Mn₆RhPt (P4/mmm, No. 123), (112)-oriented surface by r²SCAN -> specific surface energy 1.67 J m⁻²
Na₃NbO₄ (Pmn2₁, No. 31) by r²SCAN+U+rVV10 -> volumetric mass density 3.05 g cm⁻³ [lab value: Na3NbO4 (monoclinic, C2/m): density 3.84 g/cm³]